Simulation summary

We ran r2SCAN on Ca2Cu3Si (P63/mmc) and found that its permittivity at 633 nm (ε1) is -2.0 and its permittivity at 633 nm (ε2) is 14.
We ran r2SCAN on CaCuGe (#194) and found that its permittivity at 633 nm (ε1) is 0.53 and its permittivity at 633 nm (ε2) is 15.
We ran r2SCAN on LiCu6Al (P-6m2) and found that its permittivity at 633 nm (ε1) is -19 and its permittivity at 633 nm (ε2) is 10.
When Ti3CrCo2 (#123) is calculated with r2SCAN, the permittivity at 633 nm (ε1) is 16 and the permittivity at 633 nm (ε2) is 20.
We ran r2SCAN on URu6P4 (#187) and found that its permittivity at 633 nm (ε1) is 8.5 and its permittivity at 633 nm (ε2) is 24.
When Rh3Sn2 (#164) is calculated with r2SCAN, the permittivity at 633 nm (ε1) is 0.36 and the permittivity at 633 nm (ε2) is 18.
When Sc3ON2 (#71) is calculated with r2SCAN, the permittivity at 633 nm (ε1) is -1.4 and the permittivity at 633 nm (ε2) is 0.71.
We ran r2SCAN on SrPd7Sn2P2 (#12) and found that its permittivity at 633 nm (ε1) is -1.0 and its permittivity at 633 nm (ε2) is 13.
When Cu5ZnGa2 (#139) is calculated with r2SCAN, the permittivity at 633 nm (ε1) is -16 and the permittivity at 633 nm (ε2) is 17.
When PaNiBN (#129) is calculated with r2SCAN, the permittivity at 633 nm (ε1) is 2.6 and the permittivity at 633 nm (ε2) is 17.
We ran r2SCAN on ZrAs (R3m) and found that its permittivity at 633 nm (ε1) is 2.6 and its permittivity at 633 nm (ε2) is 16.
We ran r2SCAN on Sc4Mg3Cu (#123) and found that its permittivity at 633 nm (ε1) is -5.9 and its permittivity at 633 nm (ε2) is 13.
When FeCoPd4 (#123) is calculated with r2SCAN, the permittivity at 633 nm (ε1) is -12 and the permittivity at 633 nm (ε2) is 24.
When Nb4VSn2 (#166) is calculated with r2SCAN, the permittivity at 633 nm (ε1) is 5.8 and the permittivity at 633 nm (ε2) is 27.
When MgZnGa3 (#11) is calculated with r2SCAN, the permittivity at 633 nm (ε1) is -37 and the permittivity at 633 nm (ε2) is 30.
When Ti2IrTe6 (#12) is calculated with r2SCAN+rVV10, the permittivity at 633 nm (ε1) is 6.5 and the permittivity at 633 nm (ε2) is 14.
When LaScAs2 (#166) is calculated with r2SCAN, the permittivity at 633 nm (ε1) is 9.5 and the permittivity at 633 nm (ε2) is 10.
We ran r2SCAN on GdCu2Si2 (#139) and found that its permittivity at 633 nm (ε1) is 2.3 and its permittivity at 633 nm (ε2) is 18.
When Ca8CuN2 (#12) is calculated with r2SCAN, the permittivity at 633 nm (ε1) is -1.2 and the permittivity at 633 nm (ε2) is 5.0.
We ran r2SCAN on Y2AuZn (#6) and found that its permittivity at 633 nm (ε1) is -7.3 and its permittivity at 633 nm (ε2) is 14.
We ran r2SCAN on Sc6Pt5 (Immm) and found that its permittivity at 633 nm (ε1) is -6.1 and its permittivity at 633 nm (ε2) is 8.4.
When AgBr2 (C2/m) is calculated with r2SCAN+rVV10, the permittivity at 633 nm (ε1) is -2.4 and the permittivity at 633 nm (ε2) is 4.3.
When CaYIr4 (#216) is calculated with r2SCAN, the permittivity at 633 nm (ε1) is -17 and the permittivity at 633 nm (ε2) is 37.
When La3Al4Si4 (#71) is calculated with r2SCAN, the permittivity at 633 nm (ε1) is -5.3 and the permittivity at 633 nm (ε2) is 15.
When Ca2Ni3CuAs4 (#115) is calculated with r2SCAN, the permittivity at 633 nm (ε1) is -5.1 and the permittivity at 633 nm (ε2) is 7.5.
When LaZn3Ga3 (#11) is calculated with r2SCAN, the permittivity at 633 nm (ε1) is -4.1 and the permittivity at 633 nm (ε2) is 33.
When RhPtZnIn (#216) is calculated with r2SCAN, the permittivity at 633 nm (ε1) is -2.3 and the permittivity at 633 nm (ε2) is 15.
When SrAgSb (#189) is calculated with r2SCAN+rVV10, the permittivity at 633 nm (ε1) is 18 and the permittivity at 633 nm (ε2) is 9.4.
We ran r2SCAN on Mg4Ag3Zn (#166) and found that its permittivity at 633 nm (ε1) is -31 and its permittivity at 633 nm (ε2) is 23.
We ran r2SCAN on BaRh2Ga (#166) and found that its permittivity at 633 nm (ε1) is 0.88 and its permittivity at 633 nm (ε2) is 12.
When Sc2RuPdGa4 (#38) is calculated with r2SCAN, the permittivity at 633 nm (ε1) is -0.94 and the permittivity at 633 nm (ε2) is 16.
We ran r2SCAN+rVV10 on CsRbAgCl4 (#63) and found that its permittivity at 633 nm (ε1) is 0.38 and its permittivity at 633 nm (ε2) is 1.1.